DFT results

| crystal | space group | system | method | remark | result |
|---|---|---|---|---|---|
| clean Mo(110) single-crystal surface | - | ordered monolayer of the sulfonic acid C8H18O3S (R-SO3H → RSO3* + ½ H2, R = octyl), Γ = 4.09 molecules nm⁻², 2/cell | optB88-vdW on rev-vdW-DF2 geometries | this kind of calculation missed its lab check; such changes were mostly too negative; noisy by about 0.05 eV | work-function modification Δϕ due to the coating -2.91 eV |
| amorphous phase of Ta2O5 | - | reaction Ta-O + NH3 → Ta-NH2 + H-O of one molecule with one Ta-O bond, reaction at the bond whose TS lies lowest of those examined | rev-vdW-DF2 on r2SCAN+rVV10 geometries | barely checked against measurements; a learned potential made the glass; probably about 0.2 eV too low, to judge by coupled cluster on molecules; the search is unsure in glasses with a metal; the attacked bond doesn't fully break; a higher saddle may lie on the way | barrier height from the molecule's lowest-energy configuration adjacent to the bond 0.68 eV |
| low-density amorphous InGaZnO4 (5.53 g/cm³) | - | Zn atom (bonded to 4 O; 3.45 Å from the defect) at an O vacancy (charge 0; the missing O was bonded to 2 In, 1 Ga and 1 Zn; nearest metals Ga at 1.4 Å, Zn at 1.6 Å, In at 2.5 Å, In at 2.9 Å and Ga at 3.1 Å) | r²SCAN | not checked against measurements; a learned potential made the glass; with the core hole its sign may differ | initial-state Zn 1s core-level binding energy shift relative to the Zn average in the defect-free film -0.09 eV; initial-state zinc 1s core-electron binding energy minus that of the same atom without the defect -0.07 eV |
| GaN(0001) covered by 3/4 ML OH + 1/4 ML H2O at Ga atop sites | - | band of the O-H stretch of weakly hydrogen-bonded OH bonded to Ga (5 modes per cell), slab model with a cell area of 1.0 nm² | r2SCAN+rVV10 | the slab has an unscreened polarization field; rough for a hydrogen-bonded group | anharmonicity-corrected wavenumber (Morse model) 3473 cm⁻¹ |
| elementary step OOH* + * → O2* + H* on W(110) | - | - | optB88-vdW//rev-vdW-DF2 | the same calculation in rev-vdW-DF2 missed its lab check; only an estimate, as no saddle converged; the top lies below the separated reactants or products | forward activation barrier from the adsorbed reactant 0.01 eV |
| clean silicon (001) 2×1 surface under an equibiaxial in-plane strain of −3.0% | - | reaction Te (adatom) + Si (top layer) → Te (top layer) + Si (adatom) (an adatom's exchange into the top layer), 2.22 nm² simulation cell | transition-state theory on r2SCAN+rVV10 | not checked against measurements | log10 of k in 1/s for the activated step at a temperature of 400 °C -0.5; log10 of k in 1/s for the activated step at a temperature of 600 °C 2.6; log10 of k in 1/s for the activated step at a temperature of 800 °C 4.5; log10 of k in 1/s for the activated step at a temperature of 1000 °C 5.9 |
| alpha-tellurium(IV) oxide | P4_12_12 | Ru interstitial (Ru_i) | HSE06 | this charge state isn't settled | nearest-neighbour distance d_NN of Ru (neighbour: O), charge +5 1.74 Å; nearest-neighbour distance d_NN of Ru (neighbour: O), charge +4 1.89 Å; nearest-neighbour distance d_NN of Ru (neighbour: O), charge +3 1.93 Å; nearest-neighbour distance d_NN of Ru (neighbour: O), charge +2 1.99 Å; nearest-neighbour distance d_NN of Ru (neighbour: O), charge 0 2.06 Å; nearest-neighbour distance d_NN of Ru (neighbour: O), charge -2 1.94 Å |
| α-cristobalite SiO2(101) with 4.9 single silanols per nm² | - | surface O atom (bonded to Si, and to In of the adsorbate; accepting an H bond from O; 0.3 Å below the adsorbate-free surface's top heavy atom) beside the adsorbed product of the step O-InMe2* + O3 → O-InMe(CH2-OOOH)* (earlier: InMe3 binds at O-H and loses Me as CH4), coverage 0.61 per nm² | PBEsol ΔSCF on r2SCAN+rVV10 geometries | its lab check passed, but had no case like this; the product may have lower forms | E_B(O 1s) (adsorbate-free surface E_vac = 0, calibrated to one experimental line) 536.56 eV; binding energy offset of the oxygen 1s photoemission peak from the substrate's own peak -1.38 eV |
| gas-phase reaction WCl4(NMe2)2 → WCl3(NMe2)2 + Cl | - | - | PBE0-D3(BJ) | - | W-Cl bond length to the leaving ligand in the reactant 2.335 Å; sum of Wiberg-Mayer bond orders to the leaving ligand 0.78; relaxed force constant of the dissociating bond 172 N/m; Σq_Bader over the atoms of the leaving ligand, reactant state -0.55 e; unrelaxed electronic dissociation energy 371 kJ mol⁻¹ |
| decomposition of surface-bound SiH3SiH2SiH2 to surface-bound SiH2SiH2 and SiH3 on silicon-terminated Mo5Si3(110) | - | - | harmonic transition-state theory on r2SCAN+rVV10//rev-vdW-DF2 | the same calculation in rev-vdW-DF2 missed its lab check on barriers; a bond is so stretched that an adsorbate may be little more than its pieces | log10 k_f(200 °C) in s⁻¹ 8.5; log10 k_f(300 °C) in s⁻¹ 9.2; log10 k_f(400 °C) in s⁻¹ 9.7 |
| Si(100)-(2×1):H with H–Si–Si–H dimers | - | O atom (in C5H6F3O2; bonded to C, and to Si of the surface; accepting an H bond from O) of reacted trifluoroacetylacetone (enol) (turned into C5H6F3O2 (with H from the slab, on Si)), adsorbed at an areal density of 0.85/nm² | r2SCAN+rVV10 | other products may be lower | length of the O–C bond 1.43 Å; O–Si bond length to the surface 1.68 Å; H···A contact length of the accepted hydrogen bond (D = O) 1.84 Å; vertical distance above the highest heavy atom of the adsorbate-free surface 1.5 Å |
| beta-Ga2O3 | C2/m | vacancy of O, charge 0, on the O site with 3 Ga at 1.84 to 1.94 Å | r²SCAN | such values missed their lab check, which had only other elements | initial-state contribution to the Ga 2p XPS binding-energy shift from the pristine crystal, averaged over 2 atoms 1.6 Å from the defect centre 0.07 eV; initial-state Ga 2p core-level shift ΔE_B with respect to the perfect crystal for the atom at 2.1 Å from the defect centre 0.53 eV; initial-state Ga 2p core-level shift ΔE_B with respect to the perfect crystal for the atom at 3.4 Å from the defect centre 0.07 eV |
| W2N | I41/amd | - | TASK | not checked against measurements; the lattice has imaginary phonons at 295 K in one or more functionals | total Fermi surface area, summed over both spins 34.3 Å⁻²; mean Fermi velocity v_F 5.82 ×10⁵ m/s; electronic density of states at the Fermi energy, N(E_F) 0.471 states/(eV atom) |
| gaseous POCl3 | - | name: phosphoryl chloride | ωB97M-V without VV10//ωB97X-D3(BJ) | not checked against measurements | α_iso (static, electronic) 9.97 Å3 |
| In-Zn-O in the amorphous phase (In:Zn at. ratio 1:5) | - | O atom (bonded to 4 Zn at 1.89 to 2.02 Å), non-defective cell, melt-quench realization 2 | r2SCAN with semicore states | such values missed their lab check; a learned potential made the glass | C_Q (e²qQ/h) of ¹⁷O -1.49 MHz |
| clean (111) facet of Cu | - | reaction Hacac → acac* + H* (by O-H scission; Hacac = acetylacetone (enol)), in-plane cell area 0.88 nm², pressure of the gas 10 Pa | transition-state theory on rev-vdW-DF2//r2SCAN+rVV10 | this method missed its lab check on sticking probabilities; assumes that the H is carried off | log10 of the site-normalised net rate (s⁻¹) at 150 °C, parallel reactions not considered -4.7; log10 of the site-normalised net rate (s⁻¹) at 250 °C, parallel reactions not considered -3.8; log10 of the site-normalised net rate (s⁻¹) at 350 °C, parallel reactions not considered -3.1; log10 of the site-normalised net rate (s⁻¹) at 450 °C, parallel reactions not considered -2.5 |
| Nb at the coincidence interface of Mo(110) with Si-terminated 3C-SiC(111) | - | one solute atom per 0.84 nm², matched at 6:5 surface cells, rotated by 19.5°, SiC strained by 2.3% and 0.2% | r²SCAN | not checked against measurements; an idealized interface, with no sites tried inside the SiC | E_seg at the most favorable segregation site, relative to a substitutional site in bulk Mo (negative if bound) -0.30 eV |
| nickel disilicide (NiSi2) | Fm-3m | silicon atoms randomly occupying nickel lattice sites, Ni-site fraction 9%, overall site fraction 2.9/100 | PBEsol | - | minimum Ni–Ni nearest-neighbor distance 3.68 Å; minimum Ni–Si nearest-neighbor distance 2.27 Å; minimum Si–Si nearest-neighbor distance 2.41 Å |
| regular Si-O bond near the interface of SiO2 on Si0.75Ge0.25(001) strained to Si | - | 0.6 Å into the Si0.75Ge0.25 from interface 1, total charge 0, reaction: Si-O + H2O → Si-OH + H-O | HISS | one path at one site in one model; not checked against measurements | forward barrier height 1.71 eV |
| AlN(0001) surface with three quarters of its outermost Al atoms capped by NH2 and the remainder by NH3 | - | etch step *Al + *NH2 + HCl(g) → *Al-Cl + NH3(g) (HCl turning NH2 into NH3), lateral cell size: 1.00 nm² | r2SCAN+rVV10 | not checked against measurements; a better way to the gas may need less; other bonds change too; the polar slab has an unscreened field | E_des of the gaseous product 2.15 eV |
| amorphous hydrogenated silicon carbide (a-SiC:H) containing 42 at.% hydrogen (Si40C44H60 model) | - | reaction Si-Si + H2 → Si-H + H-Si of one molecule with one Si-Si bond, one 2.4 Å bond screened for low saddle-point energy, nearest neighbours 3 C plus 1 Si for the attacked Si and 3 C plus 1 Si for the leaving Si, whose remaining bonds lie 96°, 101° and 118° from this one | r2SCAN+rVV10 | this method missed its lab check on reaction energies; the glass is a bond-switching model | ΔG_rxn (25 °C, each gas at 1 bar) 0.87 eV; ΔG_rxn (400 °C, each gas at 1 bar) 1.38 eV; ΔG_rxn (900 °C, each gas at 1 bar) 2.08 eV |
| In-Ga-O in the amorphous phase (In:Ga at. ratio 1:5) | - | Ga atom (bonded to 4 O at 1.83 to 1.89 Å) (the highest in coupling of 3 such), non-defective cell, melt-quench realization 1 | r²SCAN | such values missed their lab check; a learned potential made the glass | C_Q (e²qQ/h) of ⁷¹Ga 17.8 MHz; asymmetry parameter η of the electric field gradient tensor 0.40 |
| Al-site Rh at the [1-10] symmetric tilt Σ3 (111) grain boundary in CsCl-type RhAl | - | interface area per antisite atom A = 0.61 nm² | PBEsol | not checked against measurements; the fracture surfaces are metastable | change in interfacial cohesion per antisite atom from the Rice-Wang thermodynamic model (negative = embrittling), antisite atom staying in the site where the cleavage finds it 0.45 eV |
| C6H6 adlayer on Al-terminated Al3Ti(110) | - | periodic surface cell of 1.87 square nanometres | optB88-vdW//rev-vdW-DF2 | not checked against measurements | mean adsorption energy per adsorbate at 0.5 per nm² (negative values mean binding) -0.59 eV; mean adsorption energy per adsorbate at 1.1 per nm² (negative values mean binding) -0.60 eV; mean adsorption energy per adsorbate at 1.6 per nm² (negative values mean binding) -0.61 eV; mean adsorption energy per adsorbate at 2.1 per nm² (negative values mean binding) -0.62 eV |